Simulation summary

Calculations on SrHfPd$_{2}$ [P4/mmm, no. 123] with PBEsol yield a lowest optical phonon at the zone centre (negative if imaginary) of 65.74 cm⁻¹. With HSE06, we obtain for VNi [P4/mmm, no. 123] a lowest optical phonon at the zone centre (negative if imaginary) of 198.9 cm⁻¹. With PBEsol, we obtain for Ti4Zr [I4/m] a lowest optical phonon at the zone centre (negative if imaginary) of 123.0 cm⁻¹, a resistivity from phonons at 300 K (in the basal plane) of 72.39 μΩ cm, a resistivity from phonons at 300 K (along c) of 81.98 μΩ cm, an electron-phonon coupling constant λ of 0.859 and an electrons' mean free path at 300 K of 1.535 nm. Calculations on Co$_{2}$NiSi$_{3}$P$_{6}$ [C2, no. 5] (-2.4% biaxial strain in the (010) plane) with SevenNet-0 (machine-learned potential) (remark: doubtful: it relaxed to a cell whose proportions differ from the given one's by over 8%) yield a lowest optical phonon at the zone centre (negative if imaginary) of -55.82 cm⁻¹. With PBEsol, we obtain for YSF [Pnma] (-3% biaxial strain in the (001) plane) a lowest optical phonon at the zone centre (negative if imaginary) of 43.62 cm⁻¹, a mean electronic relative permittivity of 4.737 and a long-wavelength refractive index (mean over directions) of 2.176. Calculations on RbKPtH2 [R3m] with MACE-MPA-0+D3(BJ) (machine-learned potential) yield a lowest optical phonon at the zone centre (negative if imaginary) of 63.91 cm⁻¹. Calculations on MgScAgNi [F$\bar{4}$3m, no. 216] (on the lattice of MgScPdNi) with PBEsol yield a lowest optical phonon at the zone centre (negative if imaginary) of 114.9 cm⁻¹. With PBEsol, we obtain for Ca4MgTe5 [Immm] (+2% biaxial strain in the (001) plane) a lowest optical phonon at the zone centre (negative if imaginary) of -46.58 cm⁻¹, a mean electronic relative permittivity of 7.170 and a long-wavelength refractive index (mean over directions) of 2.678. Calculations on MgIn$_{2}$SiO$_{6}$ [R3, no. 146] with PBEsol yield a lowest optical phonon at the zone centre (negative if imaginary) of 141.5 cm⁻¹, a mean electronic relative permittivity of 4.230, a long-wavelength refractive index (mean over directions) of 2.057 and a birefringence (extraordinary less ordinary index) of -0.069. With PET-OMAD-S (machine-learned potential), we obtain for Sn3Ge4 [R-3m] (remark: metallic, and in good metals electrons carry most of the heat; the lattice part leaves out scattering by electrons, so may be too high) a lowest optical phonon at the zone centre (negative if imaginary) of 22.05 cm⁻¹, a mean lattice thermal conductivity at 300 K of 10.46 W/(m K), a lattice thermal conductivity across the c axis at 300 K of 11.78 W/(m K), a lattice thermal conductivity along the c axis at 300 K of 7.813 W/(m K) and a mean lattice thermal conductivity at 300 K with a single isotope of each element of 11.03 W/(m K). Calculations on Ba$_{4}$MgAl [P4/mmm, no. 123] (on the lattice of Ba4MgIn) with HISS yield a lowest optical phonon at the zone centre (negative if imaginary) of 26.07 cm⁻¹. With r2SCAN, we obtain for MgLaYAl [F$\bar{4}$3m, no. 216] a lowest optical phonon at the zone centre (negative if imaginary) of 139.5 cm⁻¹. With r2SCAN, we obtain for Mg3Zn2S3Se2 [R3m] (-2.25% uniaxial strain along [1-100]) a lowest optical phonon at the zone centre (negative if imaginary) of 33.44 cm⁻¹. With r2SCAN, we obtain for BaCu$_{2}$Al [R$\bar{3}$m, no. 166] (+0.75% uniaxial strain along [0001]) a lowest optical phonon at the zone centre (negative if imaginary) of 53.63 cm⁻¹. Calculations on Ag$_{2}$Pd$_{3}$Zn [P4/mmm, no. 123] with SevenNet-0 (machine-learned potential) yield a lowest optical phonon at the zone centre (negative if imaginary) of 65.20 cm⁻¹. Calculations on In2Al3PAs4 [I-4m2] (at 6 GPa) with r2SCAN yield a lowest optical phonon at the zone centre (negative if imaginary) of 46.26 cm⁻¹, a mean electronic relative permittivity of 8.866 and a long-wavelength refractive index (mean over directions) of 2.978.